Calculated properties

[r2SCAN] BaLaPd4 (#216): zz component of the Ba electric-field-gradient tensor in its principal axis system = 0.00 ×10²¹ V/m², zz component of the La electric-field-gradient tensor in its principal axis system = 0.00 ×10²¹ V/m², zz component of the Pd electric-field-gradient tensor in its principal axis system = -12.9 ×10²¹ V/m², quadrupole asymmetry parameter for palladium = 0.00, magnitude of e²qQ/h at the Pd site = 205 MHz, highest-frequency Pd NQR line = 61.6 MHz